Calculated properties

Crystal  Case  Functional  Remark  O 1s XPS binding energy shift (initial-state approximation) referenced to the mean of all O sites in the defect-free film [eV]  Initial-state chemical shift of the O 1s XPS binding energy from the same atom's defect-free value [eV]
a-InGaZnO4 model prepared by cooling at 3 K/ps  O atom (bonded to 2 In and 2 Zn; to 1 In and 2 Zn without the defect; 3.79 Å from the defect) at an O vacancy holding one H (charge +1; as H on metal; the missing O was bonded to 2 Ga and 1 Zn; nearest metals Ga at 1.7 Å, Zn at 1.8 Å, Ga at 2.1 Å, Zn at 3.6 Å and In at 3.6 Å)  r2SCAN  not checked against measurements; a learned potential made the glass; includes a lasting rearrangement of the glass; without the cell's charged background, about 0.2 eV higher per unit of positive charge; with the core hole its sign may differ  -0.16  0.19